MoWRu5Cu [Amm2] was studied in N12 (remark: doubtful: it includes the strain energy of another functional's geometry), where its energy of mixing from W2Ru5Cu and Mo2Ru5Cu in the Amm2 structure equals -0.055 meV/atom.